Calculated properties

- ZnPbF6 (10-10) (space group No. 148), 7.6 Å film: PBEsol mean NN distance 1.978 Å, film thickness (nucleus to nucleus) 8.742 Å, shortest nearest-neighbor distance 1.757 Å
- Ti5As2S (100) (space group No. 55), 10.2 Å film: r²SCAN mean NN distance 2.417 Å, film thickness (nucleus to nucleus) 9.442 Å, shortest nearest-neighbor distance 2.248 Å
- YMnAu4 (110) (space group No. 123), 10.0 Å film: r²SCAN mean NN distance 2.834 Å, film thickness (nucleus to nucleus) 8.003 Å, shortest nearest-neighbor distance 2.751 Å
- Pt2Au (space group I4/mmm), (110) surface, 7.9 Å film: r²SCAN mean NN distance 2.761 Å, film thickness (nucleus to nucleus) 6.199 Å, shortest nearest-neighbor distance 2.729 Å
- TaNi4Ga (space group C2/m), (010) surface, 11.7 Å film: r²SCAN mean NN distance 2.502 Å, film thickness (nucleus to nucleus) 10.29 Å, shortest nearest-neighbor distance 2.466 Å
- Cd2HgSe2Te (010) (space group No. 44), 11.1 Å film: HSE06 mean NN distance 2.659 Å, film thickness (nucleus to nucleus) 9.606 Å, shortest nearest-neighbor distance 2.597 Å
- Mg3Ga2Al (010) (space group No. 72), 21.3 Å film: r²SCAN mean NN distance 2.736 Å, film thickness (nucleus to nucleus) 18.76 Å, shortest nearest-neighbor distance 2.679 Å
- YNpSb2 (110) (space group No. 123), 6.1 Å film: PBEsol mean NN distance 3.056 Å, film thickness (nucleus to nucleus) 3.581 Å, shortest nearest-neighbor distance 3.050 Å
- TiPdAl (space group P63/mmc), (10-10) surface, 7.7 Å film: r²SCAN mean NN distance 2.528 Å, film thickness (nucleus to nucleus) 6.355 Å, shortest nearest-neighbor distance 2.461 Å
- Ca2CdO3 (001) (space group No. 71), 10.0 Å film: HSE06 mean NN distance 2.274 Å, film thickness (nucleus to nucleus) 8.184 Å, shortest nearest-neighbor distance 2.236 Å
- orthorhombic SrIrO3 (001), 8.3 Å film: r²SCAN mean NN distance 2.023 Å, film thickness (nucleus to nucleus) 8.073 Å, shortest nearest-neighbor distance 1.780 Å
- InSbSe (space group Cm), sheet, 1 layer: HSE06+D3 mean NN distance 2.695 Å, vertical height h between the lowest and highest atoms 4.226 Å, lattice constant a 4.064 Å, b-axis lattice constant 6.855 Å
- Ti5TaRu6 (001) (space group No. 71), 19.5 Å film: r²SCAN mean NN distance 2.620 Å, film thickness (nucleus to nucleus) 17.60 Å, shortest nearest-neighbor distance 2.503 Å
- Zr2Pd2AlSb (space group I-42d), (110) surface, 8.8 Å film: PBEsol mean NN distance 2.603 Å, film thickness (nucleus to nucleus) 6.936 Å, shortest nearest-neighbor distance 2.535 Å
- VPd2, (100) film, about 12 Å thick, with Ni for the outermost Pd: PBEsol mean NN distance 2.506 Å, vertical height h between the lowest and highest atoms 10.30 Å, nearest-neighbor distance between a substituted site and the rest of the film 2.456 Å
- thallium(I) astatide (001) (space group No. 225), 10.5 Å film: HSE06 mean NN distance 3.527 Å, film thickness (nucleus to nucleus) 7.123 Å, shortest nearest-neighbor distance 3.492 Å
- Ti2AgAl3 (11-20) (space group No. 156), 7.3 Å film: r²SCAN mean NN distance 2.721 Å, film thickness (nucleus to nucleus) 5.781 Å, shortest nearest-neighbor distance 2.660 Å
- Ca2Pd3, (110)-oriented film, about 9 Å thick, with Sr for the outermost Ca: PBEsol mean NN distance 2.716 Å, vertical height h between the lowest and highest atoms 8.566 Å, nearest-neighbor distance between a substituted site and the rest of the film 2.863 Å
- WCr2, (001)-oriented film, about 13 Å thick, with Mn for the outermost Cr: PBEsol mean NN distance 2.462 Å, vertical height h between the lowest and highest atoms 11.39 Å, nearest-neighbor distance between a substituted site and the rest of the film 2.420 Å
- Sc2ZrN3, (001)-oriented film, about 10 Å thick ({110} on the underlying cubic axes), with In for the outermost Sc: PBEsol mean NN distance 2.188 Å, vertical height h between the lowest and highest atoms 8.567 Å, nearest-neighbor distance between a substituted site and the rest of the film 2.283 Å
- ZrPdAg (10-10) (space group No. 194), 12.3 Å film: r²SCAN mean NN distance 2.658 Å, film thickness (nucleus to nucleus) 10.66 Å, shortest nearest-neighbor distance 2.547 Å
- GdS2 (space group P21/c), (001) surface, 3.9 Å film: PBEsol mean NN distance 2.459 Å, film thickness (nucleus to nucleus) 2.996 Å, shortest nearest-neighbor distance 2.129 Å
- cubic cesium sodium iron chloride (110), 7.3 Å film: HSE06 mean NN distance 2.653 Å, film thickness (nucleus to nucleus) 6.833 Å, shortest nearest-neighbor distance 2.263 Å
- Cs4RuO4 (space group I4/m), (100) surface, 8.5 Å film: HSE06 (remark: not the ground state) mean NN distance 2.303 Å, film thickness (nucleus to nucleus) 7.975 Å, shortest nearest-neighbor distance 1.850 Å
- Sc2W2C3 (001) (space group No. 12), 15.5 Å film: r²SCAN mean NN distance 2.097 Å, film thickness (nucleus to nucleus) 13.63 Å, shortest nearest-neighbor distance 1.916 Å
- NiZrGeAs (100) (space group No. 129), 3.7 Å film: r²SCAN mean NN distance 2.404 Å, film thickness (nucleus to nucleus) 2.933 Å, shortest nearest-neighbor distance 2.304 Å
- BeTlCl3 (110) (space group No. 12), 6.8 Å film: HSE06 mean NN distance 2.219 Å, film thickness (nucleus to nucleus) 5.431 Å, shortest nearest-neighbor distance 1.938 Å
- CsYSnCl6 (11-20) (space group No. 149), 14.3 Å film: PBEsol mean NN distance 2.669 Å, film thickness (nucleus to nucleus) 13.71 Å, shortest nearest-neighbor distance 2.472 Å
- Ru2NiCuAl4 (100) (space group No. 107), 6.0 Å film: r²SCAN mean NN distance 2.505 Å, film thickness (nucleus to nucleus) 4.232 Å, shortest nearest-neighbor distance 2.436 Å
- Cs4TlCl5 (110) (space group No. 79), 7.6 Å film: HSE06 mean NN distance 3.302 Å, film thickness (nucleus to nucleus) 5.882 Å, shortest nearest-neighbor distance 3.193 Å
- V4Cr5 (110) (space group No. 139), 12.2 Å film: r²SCAN mean NN distance 2.437 Å, film thickness (nucleus to nucleus) 10.09 Å, shortest nearest-neighbor distance 2.394 Å
- TiAgAl2 (110) (space group No. 99), 8.4 Å film: r²SCAN mean NN distance 2.699 Å, film thickness (nucleus to nucleus) 6.575 Å, shortest nearest-neighbor distance 2.679 Å